Calculated properties

trigonal Mg2Al2S2Se3 (P-3m1) / r2SCAN+D3(BJ) / direction-averaged hole mass m_h (harmonic mean): 0.586 m_e
ZnInGaTe2Se2 (C2) / PBEsol / direction-averaged hole mass m_h (harmonic mean): 0.156 m_e / maximum zone-centre vibrational frequency of the computational cell: 223.9 cm^-1 / alloy formation enthalpy from the C2 parent compounds ZnIn2Te2Se2 and ZnGa2Te2Se2: 6.497 meV/atom / polycrystalline shear modulus in the Voigt-Reuss-Hill approximation: 18.74 GPa / Hill-averaged Young's modulus: 47.65 GPa / isotropic Poisson ratio (VRH): 0.271
tetragonal BeHg3S4 (I-42m) / rVV10 (remark: doubtful: the gap is so narrow that the bands may be inverted) / direction-averaged hole mass m_h (harmonic mean): 0.108 m_e
hexagonal Ba2Mg2As2O (P63/mmc) / TASK / direction-averaged hole mass m_h (harmonic mean): 0.457 m_e
triclinic YAlIn2F8 (P-1) / PBEsol / direction-averaged hole mass m_h (harmonic mean): 1.103 m_e / polycrystalline shear modulus in the Voigt-Reuss-Hill approximation: 17.26 GPa / Hill-averaged Young's modulus: 41.77 GPa / maximum zone-centre vibrational frequency of the computational cell: 581.5 cm^-1 / isotropic Poisson ratio (VRH): 0.210 / longitudinal acoustic velocity (polycrystalline average): 3.278 km s⁻¹
trigonal Sn2NiF6 (P-3) / HSE06 / direction-averaged hole mass m_h (harmonic mean): 2.929 m_e / maximum local spin moment: 1.804 μ_B
Pb2TeCl2 (R-3m) / optB88-vdW / direction-averaged hole mass m_h (harmonic mean): 1.003 m_e / polycrystalline shear modulus in the Voigt-Reuss-Hill approximation: 11.74 GPa / Hill-averaged Young's modulus: 30.24 GPa / elastic stiffness coefficient c11: 51.76 GPa / elastic stiffness coefficient c12: 17.10 GPa
monoclinic NaGaGeSe2S2 (C2) / r²SCAN / direction-averaged hole mass m_h (harmonic mean): 0.759 m_e / maximum zone-centre vibrational frequency of the computational cell: 386.0 cm^-1 / alloy formation enthalpy from the I-4 parent compounds NaGaGeS4 and NaGaGeSe4: -3.137 meV/atom
orthorhombic BaAg2SiS4 (I222) / SCAN / direction-averaged hole mass m_h (harmonic mean): 0.456 m_e
LiIrSe2 (P-3m1) / LDA / direction-averaged hole mass m_h (harmonic mean): 0.508 m_e / polycrystalline shear modulus in the Voigt-Reuss-Hill approximation: 44.17 GPa / Hill-averaged Young's modulus: 110.1 GPa / elastic stiffness coefficient c11: 185.3 GPa / elastic stiffness coefficient c12: 62.58 GPa
monoclinic CsInCl2 (C2/c) / r²SCAN / direction-averaged hole mass m_h (harmonic mean): 1.189 m_e
orthorhombic LiFeF4 (Cmmm) / r2SCAN+rVV10 / direction-averaged hole mass m_h (harmonic mean): 1.937 m_e / maximum local spin moment: 4.112 μ_B
tetragonal AgZn2AlTe4 (I-42m) / LDA / direction-averaged hole mass m_h (harmonic mean): 0.194 m_e
ZnCd3Te3S (Cm) / MS1 / direction-averaged hole mass m_h (harmonic mean): 0.218 m_e
tetragonal magnesium boron nitride (P4/mmm) / r2SCAN+rVV10 (remark: doubtful) / direction-averaged hole mass m_h (harmonic mean): 0.968 m_e
rhombohedral BiSc3Te6 (R3m) / LDA / direction-averaged hole mass m_h (harmonic mean): 0.586 m_e